Relaxed structures from a DFT study of these cases:
- HfCl4 adsorbed on a full inhibitor layer of benzoic acid (bound by PhCOOH → C7H5O2* + ½ H2; 2.0 per nm²) on bare W(110)
- the reaction [C7H5O2]* + HfCl4 → Cl* + [C7H5O2]HfCl3* at a full inhibitor layer of benzoic acid (bound by PhCOOH → C7H5O2* + ½ H2; 2.0 per nm²) on bare W(110)
- the reaction HfCl4 → HfCl3* + Cl* at a full inhibitor layer of benzoic acid (bound by PhCOOH → C7H5O2* + ½ H2; 2.0 per nm²) on bare W(110)
- HfCl4 adsorbed on a full inhibitor layer of benzoic acid (bound by PhCOOH → C7H5O2* + ½ H2; 2.0 per nm²), less one molecule per cell, on bare W(110)
- the reaction HfCl4 → HfCl3* + Cl* at a full inhibitor layer of benzoic acid (bound by PhCOOH → C7H5O2* + ½ H2; 2.0 per nm²), less one molecule per cell, on bare W(110)

They can include metastable forms and reference structures, such as a clean host or a free molecule. Learned potentials proposed many of the starting structures, and made any amorphous part.

A slab (C21Cl4H15HfO6W84), relaxed in r2SCAN+rVV10 with the first 42 atoms held:
131
Lattice="12.9382 0 0 -5.9863 11.47 0 0 0 27.5" pbc="T T F"
W 3.862 0.273 6
W 11.586 0.819 6
W 6.373 1.365 6
W 1.159 1.912 6
W 8.883 2.458 6
W 3.669 3.004 6
W -1.545 3.55 6
W 6.179 4.096 6
W 0.965 4.643 6
W 8.69 5.189 6
W 3.476 5.735 6
W -1.738 6.281 6
W 5.986 6.827 6
W 0.772 7.374 6
W 8.497 7.92 6
W 3.283 8.466 6
W -1.931 9.012 6
W 5.793 9.558 6
W 0.579 10.104 6
W -4.635 10.651 6
W 3.09 11.197 6
W 0 0 8.235
W 7.724 0.546 8.235
W 2.51 1.092 8.235
W 10.235 1.639 8.235
W 5.021 2.185 8.235
W -0.193 2.731 8.235
W 7.531 3.277 8.235
W 2.317 3.823 8.235
W 10.042 4.37 8.235
W 4.828 4.916 8.235
W -0.386 5.462 8.235
W 7.338 6.008 8.235
W 2.124 6.554 8.235
W -3.09 7.101 8.235
W 4.635 7.647 8.235
W -0.579 8.193 8.235
W 7.145 8.739 8.235
W 1.931 9.285 8.235
W -3.283 9.832 8.235
W 4.441 10.378 8.235
W -0.772 10.924 8.235
W 3.478 5.733 10.434
W 0.76 7.375 10.446
W 5.786 9.577 10.44
W 3.091 11.198 10.442
W 3.862 0.275 10.473
W 11.593 0.834 10.469
W 6.373 1.373 10.466
W 1.156 1.883 10.476
W 8.895 2.458 10.483
W 3.66 3.014 10.463
W -1.536 3.568 10.478
W 6.18 4.105 10.462
W 0.98 4.632 10.47
W 8.684 5.182 10.485
W -1.75 6.288 10.473
W 5.977 6.826 10.458
W 8.501 7.9 10.475
W 3.27 8.46 10.466
W -1.941 9.022 10.485
W 0.575 10.111 10.496
W -4.632 10.644 10.479
W 10.262 1.649 12.561
W 5.062 2.183 12.606
W 2.31 3.823 12.57
W -0.377 5.463 12.641
W 4.648 7.604 12.588
W 7.132 8.748 12.638
W 1.972 9.233 12.608
W -3.25 9.93 12.622
W 7.778 0.487 12.71
W 2.502 1.13 12.705
W 7.551 3.257 12.747
W 4.846 4.958 12.685
W 7.31 5.966 12.73
W 2.142 6.555 12.709
W -3.139 7.169 12.723
W -0.597 8.195 12.731
W 4.46 10.344 12.671
W -0.725 10.944 12.706
W 12.925 0.019 12.761
W -0.213 2.728 12.762
W 10.059 4.375 12.775
C -1.062 4.265 14.631
C 7.941 7.428 14.619
C 5.684 8.554 14.583
C 6.469 0.204 14.739
C 5.501 1.293 14.729
C 5.944 2.693 14.681
O -0.467 3.064 14.742
O 10.53 4.331 14.743
C 1.197 5.425 14.725
O 7.377 6.233 14.74
O -3.664 7.488 14.693
C 1.298 7.901 14.664
C 7.731 9.936 14.685
O 4.832 4.826 14.812
C -0.261 5.467 14.817
C -0.901 6.769 14.818
C 7.128 8.627 14.809
C 4.837 9.735 14.835
C 7.86 0.524 14.938
C 8.283 1.884 14.851
C 7.389 3.022 14.884
C 1.975 6.628 14.891
H 5.242 7.577 14.853
C -0.151 7.994 14.892
C 5.488 11.01 14.868
C 6.933 11.149 14.903
H 1.665 4.486 15.032
H 1.872 8.786 14.984
H -4.153 10.015 14.981
H 4.493 1.052 15.051
H 9.308 2.105 15.148
Cl 2.363 1.779 15.212
H -1.915 6.781 15.19
H 0.143 10.729 15.162
H 10.928 0.38 15.285
C 5.041 3.694 15.327
H 2.921 6.571 15.414
H 2.543 11.268 15.376
H 0.389 0.47 15.515
H 7.658 3.879 15.494
H -0.546 8.776 15.532
H 3.961 9.593 15.457
O 4.496 3.381 16.437
Cl -2.22 10.651 16.853
Hf 4.038 1.52 17.208
Cl 6.145 1.369 18.201
Cl 2.543 2.072 18.877

A slab (C21Cl4H15HfO6W84), relaxed in r2SCAN+rVV10 with the first 42 atoms held:
131
Lattice="12.9382 0 0 -5.9863 11.47 0 0 0 27.5" pbc="T T F"
W 3.862 0.273 6
W 11.586 0.819 6
W 6.373 1.365 6
W 1.159 1.912 6
W 8.883 2.458 6
W 3.669 3.004 6
W -1.545 3.55 6
W 6.179 4.096 6
W 0.965 4.643 6
W 8.69 5.189 6
W 3.476 5.735 6
W -1.738 6.281 6
W 5.986 6.827 6
W 0.772 7.374 6
W 8.497 7.92 6
W 3.283 8.466 6
W -1.931 9.012 6
W 5.793 9.558 6
W 0.579 10.104 6
W -4.635 10.651 6
W 3.09 11.197 6
W 0 0 8.235
W 7.724 0.546 8.235
W 2.51 1.092 8.235
W 10.235 1.639 8.235
W 5.021 2.185 8.235
W -0.193 2.731 8.235
W 7.531 3.277 8.235
W 2.317 3.823 8.235
W 10.042 4.37 8.235
W 4.828 4.916 8.235
W -0.386 5.462 8.235
W 7.338 6.008 8.235
W 2.124 6.554 8.235
W -3.09 7.101 8.235
W 4.635 7.647 8.235
W -0.579 8.193 8.235
W 7.145 8.739 8.235
W 1.931 9.285 8.235
W -3.283 9.832 8.235
W 4.441 10.378 8.235
W -0.772 10.924 8.235
W 3.473 5.725 10.445
W 0.763 7.371 10.448
W 5.783 9.58 10.44
W 3.092 11.199 10.442
W 3.874 0.273 10.465
W 11.587 0.835 10.473
W 6.377 1.375 10.466
W 1.162 1.89 10.479
W 8.896 2.458 10.485
W 3.674 3.014 10.484
W -1.534 3.568 10.48
W 6.181 4.103 10.466
W 0.983 4.63 10.479
W 8.685 5.185 10.481
W -1.75 6.288 10.469
W 5.974 6.83 10.457
W 8.498 7.903 10.47
W 3.269 8.464 10.471
W -1.947 9.012 10.472
W 0.58 10.107 10.488
W -4.634 10.644 10.47
W 10.249 1.648 12.569
W 5.082 2.191 12.641
W 2.341 3.814 12.629
W -0.385 5.475 12.642
W 4.638 7.617 12.583
W 7.125 8.763 12.632
W 1.961 9.249 12.612
W -3.264 9.936 12.619
W -0.723 10.905 12.64
W 7.749 0.503 12.727
W 2.496 1.11 12.658
W 7.563 3.277 12.748
W 4.846 4.961 12.69
W 7.309 5.993 12.716
W 2.136 6.536 12.717
W -3.142 7.171 12.719
W -0.602 8.192 12.724
W 4.455 10.357 12.692
W -0.015 0.035 12.752
W -0.23 2.739 12.763
W 10.055 4.391 12.77
H 4.402 1.388 14.531
C -1.095 4.305 14.635
C 7.921 7.451 14.611
C 1.249 7.953 14.648
C 5.671 8.614 14.58
C 6.308 0.384 14.696
C 5.994 2.891 14.737
O -0.509 3.098 14.736
O 10.496 4.368 14.742
O 7.361 6.256 14.729
O -3.683 7.511 14.68
C -5.188 9.95 14.655
C 8.26 1.887 14.842
O 4.866 5.031 14.807
C -0.297 5.51 14.827
C 1.159 5.482 14.786
C -0.943 6.809 14.822
C 7.118 8.654 14.801
C 7.724 0.56 14.932
C 5.434 1.549 14.933
Cl 2.35 2.223 14.932
C 7.454 3.095 14.897
C 1.933 6.688 14.901
H 5.204 7.649 14.853
C -0.196 8.034 14.892
H 1.818 8.85 14.949
C 4.857 9.815 14.854
H -4.131 10.002 14.944
C 5.543 11.075 14.887
C 6.99 11.185 14.896
H -0.092 10.897 15.033
H 9.297 2.03 15.147
H 1.627 4.565 15.128
H -1.957 6.82 15.19
H 11.003 0.458 15.304
C 5.132 3.94 15.374
H 2.876 6.651 15.432
H 2.331 11.259 15.403
H 0.487 0.497 15.498
H 7.817 3.938 15.476
H -0.601 8.834 15.501
H 3.987 9.694 15.489
O 4.631 3.655 16.508
Cl -2.321 10.865 16.597
Hf 4.256 1.666 17.048
Cl 6.158 1.369 18.337
Cl 2.482 2.284 18.444

A slab (C21Cl4H15HfO6W84), relaxed in r2SCAN+rVV10 with the first 42 atoms held:
131
Lattice="12.9382 0 0 -5.9863 11.47 0 0 0 27.5" pbc="T T F"
W 3.862 0.273 6
W 11.586 0.819 6
W 6.373 1.365 6
W 1.159 1.912 6
W 8.883 2.458 6
W 3.669 3.004 6
W -1.545 3.55 6
W 6.179 4.096 6
W 0.965 4.643 6
W 8.69 5.189 6
W 3.476 5.735 6
W -1.738 6.281 6
W 5.986 6.827 6
W 0.772 7.374 6
W 8.497 7.92 6
W 3.283 8.466 6
W -1.931 9.012 6
W 5.793 9.558 6
W 0.579 10.104 6
W -4.635 10.651 6
W 3.09 11.197 6
W 0 0 8.235
W 7.724 0.546 8.235
W 2.51 1.092 8.235
W 10.235 1.639 8.235
W 5.021 2.185 8.235
W -0.193 2.731 8.235
W 7.531 3.277 8.235
W 2.317 3.823 8.235
W 10.042 4.37 8.235
W 4.828 4.916 8.235
W -0.386 5.462 8.235
W 7.338 6.008 8.235
W 2.124 6.554 8.235
W -3.09 7.101 8.235
W 4.635 7.647 8.235
W -0.579 8.193 8.235
W 7.145 8.739 8.235
W 1.931 9.285 8.235
W -3.283 9.832 8.235
W 4.441 10.378 8.235
W -0.772 10.924 8.235
W 3.473 5.725 10.444
W 0.762 7.371 10.448
W 5.783 9.58 10.44
W 3.091 11.199 10.442
W 3.873 0.274 10.465
W 11.588 0.835 10.472
W 6.376 1.376 10.466
W 1.161 1.889 10.479
W 8.895 2.458 10.484
W 3.673 3.013 10.484
W -1.534 3.568 10.479
W 6.181 4.103 10.466
W 0.983 4.63 10.479
W 8.685 5.185 10.481
W -1.75 6.288 10.469
W 5.974 6.83 10.457
W 8.499 7.903 10.47
W 3.269 8.463 10.47
W -1.947 9.012 10.472
W 0.58 10.107 10.488
W -4.634 10.644 10.472
W 10.248 1.648 12.566
W 5.078 2.192 12.641
W 2.335 3.815 12.623
W -0.384 5.474 12.642
W 4.64 7.617 12.583
W 7.126 8.761 12.632
W 1.963 9.248 12.612
W -3.263 9.935 12.619
W -0.723 10.904 12.641
W 7.748 0.504 12.725
W 2.495 1.113 12.664
W 7.562 3.274 12.747
W 4.845 4.959 12.69
W 7.312 5.99 12.716
W 2.137 6.54 12.716
W -3.141 7.171 12.719
W -0.602 8.192 12.725
W 4.455 10.357 12.69
W -0.016 0.032 12.754
W -0.231 2.737 12.761
W 10.055 4.388 12.77
H 4.4 1.377 14.537
C -1.091 4.298 14.634
C 7.926 7.447 14.612
C 5.675 8.602 14.581
C 6.312 0.376 14.695
C 5.989 2.883 14.74
O -0.505 3.092 14.735
O 10.501 4.363 14.74
O 7.365 6.253 14.728
O -3.678 7.506 14.682
C 1.26 7.941 14.651
C -5.19 9.948 14.658
C 8.257 1.886 14.842
O 4.871 5.028 14.804
C -0.292 5.502 14.825
C 1.165 5.47 14.775
C -0.935 6.803 14.822
C 7.121 8.65 14.802
C 7.727 0.556 14.93
C 5.435 1.539 14.927
C 7.447 3.09 14.898
C 1.941 6.674 14.899
H 5.214 7.635 14.856
C -0.186 8.027 14.891
C 4.855 9.8 14.852
H -4.133 10.004 14.949
C 5.535 11.062 14.887
C 6.982 11.179 14.898
Cl 2.345 2.171 14.965
H 1.831 8.835 14.954
H -0.086 10.888 15.033
H 9.294 2.033 15.146
H 1.63 4.549 15.114
H -1.949 6.816 15.192
H 10.991 0.443 15.303
C 5.12 3.93 15.369
H 2.886 6.631 15.427
H 2.337 11.258 15.4
H 0.472 0.493 15.5
H 7.809 3.936 15.473
H -0.586 8.824 15.506
H 3.985 9.675 15.486
O 4.596 3.641 16.491
Cl -2.307 10.836 16.603
Hf 4.233 1.649 17.039
Cl 6.154 1.38 18.31
Cl 2.481 2.254 18.467

A slab (C21H15O6W84), relaxed in r2SCAN+rVV10 with the first 42 atoms held:
126
Lattice="12.9382 0 0 -5.9863 11.47 0 0 0 22.5" pbc="T T F"
W 3.862 0.273 6
W 11.586 0.819 6
W 6.373 1.365 6
W 1.159 1.912 6
W 8.883 2.458 6
W 3.669 3.004 6
W -1.545 3.55 6
W 6.179 4.096 6
W 0.965 4.643 6
W 8.69 5.189 6
W 3.476 5.735 6
W -1.738 6.281 6
W 5.986 6.827 6
W 0.772 7.374 6
W 8.497 7.92 6
W 3.283 8.466 6
W -1.931 9.012 6
W 5.793 9.558 6
W 0.579 10.104 6
W -4.635 10.651 6
W 3.09 11.197 6
W 0 0 8.235
W 7.724 0.546 8.235
W 2.51 1.092 8.235
W 10.235 1.639 8.235
W 5.021 2.185 8.235
W -0.193 2.731 8.235
W 7.531 3.277 8.235
W 2.317 3.823 8.235
W 10.042 4.37 8.235
W 4.828 4.916 8.235
W -0.386 5.462 8.235
W 7.338 6.008 8.235
W 2.124 6.554 8.235
W -3.09 7.101 8.235
W 4.635 7.647 8.235
W -0.579 8.193 8.235
W 7.145 8.739 8.235
W 1.931 9.285 8.235
W -3.283 9.832 8.235
W 4.441 10.378 8.235
W -0.772 10.924 8.235
W 6.403 1.363 10.446
W 5.776 9.584 10.446
W 3.094 11.204 10.447
W 3.881 0.271 10.453
W 11.585 0.841 10.48
W 1.163 1.909 10.485
W 8.902 2.466 10.481
W 3.652 2.993 10.47
W -1.53 3.575 10.481
W 6.18 4.093 10.463
W 0.976 4.635 10.475
W 8.686 5.191 10.485
W 3.47 5.716 10.457
W -1.749 6.287 10.476
W 5.976 6.844 10.453
W 0.769 7.368 10.457
W 8.494 7.899 10.469
W 3.273 8.47 10.484
W -1.945 8.998 10.458
W 0.587 10.097 10.485
W -4.638 10.65 10.464
W 10.249 1.663 12.562
W 5.058 2.173 12.637
W 4.884 4.961 12.586
W -0.38 5.472 12.644
W 4.628 7.616 12.605
W 7.116 8.767 12.636
W 1.936 9.296 12.629
W -3.268 9.901 12.586
W -0.797 10.904 12.605
W 0.001 0.044 12.736
W 7.715 0.543 12.721
W 2.533 1.055 12.728
W 7.569 3.299 12.736
W 2.397 3.797 12.733
W 7.295 6.011 12.728
W 2.145 6.528 12.729
W -3.149 7.158 12.731
W -0.61 8.199 12.732
W 4.441 10.37 12.72
W -0.189 2.752 12.786
W 10.058 4.383 12.785
C 5.666 0.838 14.586
C 3.553 2.248 14.612
C -1.079 4.317 14.644
C 7.881 7.469 14.612
C 1.159 8.023 14.623
C 5.653 8.687 14.584
C 5.827 3.303 14.658
O 2.972 3.455 14.691
O -3.719 7.516 14.687
C -5.178 9.974 14.66
O 2.762 1.189 14.751
C 4.995 2.125 14.809
O -0.439 3.131 14.755
O 10.512 4.336 14.756
C -0.33 5.553 14.836
C 1.119 5.551 14.828
O 7.311 6.277 14.75
C -1.005 6.835 14.833
C 7.104 8.69 14.809
C 7.108 0.707 14.872
C 7.88 1.919 14.889
C 7.277 3.236 14.887
H 5.364 4.262 14.929
C 1.874 6.771 14.899
H 5.161 7.732 14.854
C -0.279 8.07 14.904
H 1.712 8.937 14.91
C 4.867 9.903 14.873
H -4.114 10.008 14.932
C 5.581 11.15 14.892
C 7.028 11.227 14.887
H -0.937 11.429 14.855
H 1.585 4.652 15.2
H -2.02 6.828 15.201
H 11.059 0.554 15.287
H 8.891 1.875 15.284
H 0.565 0.556 15.431
H 7.758 4.041 15.43
H 2.786 6.784 15.482
H -0.695 8.886 15.482
H 3.991 9.806 15.504
H 1.443 11.358 15.504

A slab (C21Cl4H15HfO6W84), relaxed in r2SCAN+rVV10 with the first 42 atoms held:
131
Lattice="12.9382 0 0 -5.9863 11.47 0 0 0 27.5" pbc="T T F"
W 3.862 0.273 6
W 11.586 0.819 6
W 6.373 1.365 6
W 1.159 1.912 6
W 8.883 2.458 6
W 3.669 3.004 6
W -1.545 3.55 6
W 6.179 4.096 6
W 0.965 4.643 6
W 8.69 5.189 6
W 3.476 5.735 6
W -1.738 6.281 6
W 5.986 6.827 6
W 0.772 7.374 6
W 8.497 7.92 6
W 3.283 8.466 6
W -1.931 9.012 6
W 5.793 9.558 6
W 0.579 10.104 6
W -4.635 10.651 6
W 3.09 11.197 6
W 0 0 8.235
W 7.724 0.546 8.235
W 2.51 1.092 8.235
W 10.235 1.639 8.235
W 5.021 2.185 8.235
W -0.193 2.731 8.235
W 7.531 3.277 8.235
W 2.317 3.823 8.235
W 10.042 4.37 8.235
W 4.828 4.916 8.235
W -0.386 5.462 8.235
W 7.338 6.008 8.235
W 2.124 6.554 8.235
W -3.09 7.101 8.235
W 4.635 7.647 8.235
W -0.579 8.193 8.235
W 7.145 8.739 8.235
W 1.931 9.285 8.235
W -3.283 9.832 8.235
W 4.441 10.378 8.235
W -0.772 10.924 8.235
W 6.41 1.368 10.428
W 0.956 4.636 10.446
W 0.763 7.372 10.439
W 3.098 11.201 10.44
W 3.876 0.27 10.475
W 11.591 0.83 10.492
W 1.157 1.883 10.487
W 8.905 2.469 10.474
W 3.65 2.991 10.475
W -1.537 3.563 10.475
W 6.173 4.109 10.497
W 8.669 5.182 10.466
W 3.477 5.714 10.454
W -1.769 6.29 10.47
W 5.982 6.83 10.469
W 8.497 7.915 10.495
W 3.276 8.462 10.473
W -1.94 9.024 10.459
W 5.805 9.57 10.456
W 0.588 10.099 10.469
W -4.623 10.657 10.502
W 10.237 1.649 12.572
W 5.125 2.151 12.609
W 2.285 3.818 12.587
W -0.399 5.462 12.634
W -3.111 7.091 12.592
W 4.581 7.602 12.576
W 1.932 9.279 12.618
W -0.755 10.911 12.609
W 7.734 0.54 12.678
W 7.604 3.327 12.729
W 4.776 4.94 12.675
W 2.113 6.563 12.712
W -0.578 8.196 12.674
W 7.153 8.773 12.69
W -3.196 9.902 12.706
W 4.41 10.344 12.697
W -0.01 0.028 12.789
W 2.537 1.113 12.802
W -0.203 2.739 12.778
W 10.052 4.383 12.777
W 7.278 6.049 12.76
O 3.517 3.823 14.316
C 3.814 2.457 14.481
C 5.793 0.868 14.618
C -1.124 4.283 14.637
C 1.267 7.896 14.633
C 5.227 8.788 14.55
C -0.981 6.825 14.71
O 2.806 1.644 14.758
C 8.072 1.837 14.822
C 5.206 2.196 14.804
O -0.491 3.098 14.751
C 6.105 3.323 14.768
O 10.474 4.318 14.753
C 1.091 5.448 14.788
C -0.358 5.507 14.806
O 6.964 6.293 14.787
H 4.663 7.868 14.811
C -0.179 8.017 14.828
C 7.344 9.997 14.82
C 7.231 0.672 14.855
C 7.527 3.177 14.912
C 1.91 6.617 14.906
C 7.444 7.509 14.928
C 6.659 8.724 14.858
C 4.511 10.035 14.867
C 5.25 11.266 14.854
C 6.693 11.284 14.949
H 5.157 0.04 14.95
H -2.017 6.872 15.045
H 1.832 8.78 14.965
H 5.705 4.287 15.068
H 1.523 4.503 15.094
H -4.574 10.023 15.141
H 10.736 0.691 15.212
H 9.089 1.746 15.193
Cl -2.53 9.991 15.322
H 8.083 3.947 15.433
H 3.584 9.987 15.422
H 0.225 0.582 15.544
H 2.84 6.548 15.454
O 8.662 7.6 15.463
H -0.538 8.813 15.46
H 1.547 11.299 15.465
Hf -3.78 8.559 17.162
Cl -1.782 7.751 18.021
Cl -4.375 10.628 18.079
Cl 7.559 7.307 18.325

A slab (C21Cl4H15HfO6W84), relaxed in r2SCAN+rVV10 with the first 42 atoms held:
131
Lattice="12.9382 0 0 -5.9863 11.47 0 0 0 27.5" pbc="T T F"
W 3.862 0.273 6
W 11.586 0.819 6
W 6.373 1.365 6
W 1.159 1.912 6
W 8.883 2.458 6
W 3.669 3.004 6
W -1.545 3.55 6
W 6.179 4.096 6
W 0.965 4.643 6
W 8.69 5.189 6
W 3.476 5.735 6
W -1.738 6.281 6
W 5.986 6.827 6
W 0.772 7.374 6
W 8.497 7.92 6
W 3.283 8.466 6
W -1.931 9.012 6
W 5.793 9.558 6
W 0.579 10.104 6
W -4.635 10.651 6
W 3.09 11.197 6
W 0 0 8.235
W 7.724 0.546 8.235
W 2.51 1.092 8.235
W 10.235 1.639 8.235
W 5.021 2.185 8.235
W -0.193 2.731 8.235
W 7.531 3.277 8.235
W 2.317 3.823 8.235
W 10.042 4.37 8.235
W 4.828 4.916 8.235
W -0.386 5.462 8.235
W 7.338 6.008 8.235
W 2.124 6.554 8.235
W -3.09 7.101 8.235
W 4.635 7.647 8.235
W -0.579 8.193 8.235
W 7.145 8.739 8.235
W 1.931 9.285 8.235
W -3.283 9.832 8.235
W 4.441 10.378 8.235
W -0.772 10.924 8.235
W 6.412 1.347 10.428
W 3.1 11.18 10.45
W 3.873 0.275 10.474
W 11.584 0.839 10.485
W 1.145 1.901 10.488
W 8.906 2.459 10.464
W 3.648 2.984 10.476
W -1.536 3.576 10.484
W 6.169 4.092 10.481
W 0.955 4.647 10.463
W 8.679 5.18 10.484
W 3.48 5.715 10.461
W -1.755 6.302 10.468
W 5.983 6.827 10.464
W 0.76 7.38 10.464
W 8.497 7.909 10.46
W 3.276 8.464 10.49
W -1.942 9.03 10.476
W 5.787 9.577 10.455
W 0.582 10.088 10.485
W -4.655 10.67 10.461
W 7.755 0.485 12.641
W 10.239 1.656 12.571
W 5.111 2.112 12.606
W 2.268 3.816 12.592
W -3.161 7.106 12.624
W 4.669 7.57 12.603
W -3.308 9.948 12.577
W 7.597 3.271 12.705
W 10.035 4.407 12.73
W 4.813 4.936 12.655
W -0.408 5.513 12.661
W 7.289 5.953 12.72
W 2.161 6.554 12.7
W 7.158 8.732 12.674
W 1.973 9.233 12.67
W 4.473 10.344 12.716
W -0.731 10.965 12.681
W 0.002 0.058 12.761
W 2.513 1.155 12.788
W -0.251 2.761 12.797
W -0.581 8.184 12.753
O 3.611 3.881 14.281
C 3.87 2.529 14.504
C 7.897 7.405 14.532
Cl -1.856 9.691 14.508
C 5.666 8.619 14.573
C 5.687 0.852 14.749
C -1.135 4.423 14.657
C 1.206 5.283 14.744
O -3.656 7.374 14.719
C 8.054 1.602 14.781
O 2.845 1.728 14.757
C 5.241 2.231 14.822
O -0.646 3.177 14.774
C 6.221 3.277 14.794
C -0.216 5.532 14.838
C -0.621 6.924 14.8
C 1.779 7.683 14.785
H 5.165 7.661 14.829
C 7.111 8.621 14.847
C 4.865 9.835 14.85
C 7.749 9.902 14.793
C 7.108 0.535 14.881
C 7.62 2.99 14.868
O 10.44 4.625 14.868
O 7.411 6.17 14.854
C 2.184 6.314 14.925
C 0.359 7.991 14.87
C 5.573 11.096 14.85
C 7.022 11.16 14.924
H 1.509 4.272 14.997
H 5.913 4.272 15.097
H -4.157 9.93 15.111
H 5 0.177 15.239
H 9.06 1.419 15.153
H -1.578 7.177 15.235
H 2.463 8.435 15.174
H 11.048 0.487 15.268
H 3.148 6.04 15.326
H 8.243 3.652 15.44
H 1.395 11.107 15.421
H 0.52 0.479 15.517
H 0.108 8.823 15.515
H 4.032 9.742 15.538
Hf 9.347 5.912 16.362
Cl 7.815 4.679 17.633
Cl -3.931 7.913 17.566
Cl -1.701 5.383 17.652

A slab (C21H15O6W84), relaxed in r2SCAN+rVV10 with the first 42 atoms held:
126
Lattice="12.9382 0 0 -5.9863 11.47 0 0 0 22.5" pbc="T T F"
W 3.862 0.273 6
W 11.586 0.819 6
W 6.373 1.365 6
W 1.159 1.912 6
W 8.883 2.458 6
W 3.669 3.004 6
W -1.545 3.55 6
W 6.179 4.096 6
W 0.965 4.643 6
W 8.69 5.189 6
W 3.476 5.735 6
W -1.738 6.281 6
W 5.986 6.827 6
W 0.772 7.374 6
W 8.497 7.92 6
W 3.283 8.466 6
W -1.931 9.012 6
W 5.793 9.558 6
W 0.579 10.104 6
W -4.635 10.651 6
W 3.09 11.197 6
W 0 0 8.235
W 7.724 0.546 8.235
W 2.51 1.092 8.235
W 10.235 1.639 8.235
W 5.021 2.185 8.235
W -0.193 2.731 8.235
W 7.531 3.277 8.235
W 2.317 3.823 8.235
W 10.042 4.37 8.235
W 4.828 4.916 8.235
W -0.386 5.462 8.235
W 7.338 6.008 8.235
W 2.124 6.554 8.235
W -3.09 7.101 8.235
W 4.635 7.647 8.235
W -0.579 8.193 8.235
W 7.145 8.739 8.235
W 1.931 9.285 8.235
W -3.283 9.832 8.235
W 4.441 10.378 8.235
W -0.772 10.924 8.235
W 6.413 1.358 10.432
W 5.783 9.582 10.447
W 3.101 11.199 10.444
W 3.88 0.274 10.467
W 11.591 0.838 10.481
W 1.161 1.895 10.48
W 8.906 2.465 10.474
W 3.652 2.991 10.478
W -1.534 3.574 10.476
W 6.171 4.094 10.49
W 0.959 4.641 10.45
W 8.679 5.189 10.484
W 3.476 5.719 10.461
W -1.756 6.29 10.474
W 5.97 6.831 10.46
W 0.762 7.377 10.452
W 8.494 7.899 10.473
W 3.277 8.469 10.484
W -1.95 9.005 10.467
W 0.584 10.094 10.48
W -4.63 10.655 10.475
W 10.251 1.655 12.56
W 5.127 2.138 12.621
W 2.293 3.828 12.598
W -0.383 5.472 12.636
W 4.618 7.588 12.606
W 7.122 8.757 12.636
W 1.95 9.286 12.628
W -3.269 9.94 12.61
W -0.791 10.904 12.623
W 0.022 0.052 12.743
W 7.744 0.514 12.68
W 7.607 3.294 12.737
W 4.795 4.944 12.671
W 7.256 5.984 12.724
W 2.118 6.573 12.717
W -3.157 7.157 12.73
W -0.626 8.202 12.73
W 4.467 10.358 12.724
W 2.55 1.12 12.798
W -0.186 2.753 12.773
W 10.061 4.38 12.779
O 3.524 3.809 14.33
C 3.813 2.439 14.477
C 5.764 0.821 14.618
C -1.08 4.294 14.636
C 7.873 7.43 14.609
C 1.218 7.964 14.638
C 5.662 8.687 14.58
C -5.146 9.937 14.638
O 10.512 4.325 14.749
O 7.282 6.248 14.749
O -3.727 7.454 14.691
O 2.802 1.625 14.768
C 8.066 1.757 14.834
C 5.201 2.16 14.818
O -0.447 3.108 14.751
C 6.12 3.269 14.793
C -0.318 5.521 14.825
C 1.131 5.495 14.788
C -0.975 6.815 14.823
H 5.153 7.736 14.84
C 7.113 8.663 14.805
C 7.202 0.609 14.86
C 7.542 3.109 14.921
C 1.906 6.698 14.903
C -0.227 8.039 14.898
H 1.786 8.86 14.943
H -4.079 9.948 14.911
C 4.891 9.911 14.87
C 5.631 11.149 14.876
C 7.082 11.204 14.887
H -0.881 11.459 14.92
H 5.731 4.243 15.073
H 1.598 4.568 15.098
H 9.084 1.633 15.195
H -1.987 6.822 15.201
H 11.128 0.56 15.281
H 8.113 3.876 15.43
H 1.514 11.218 15.444
H 0.62 0.508 15.468
H 2.837 6.675 15.454
H -0.62 8.847 15.503
H 4.034 9.828 15.53
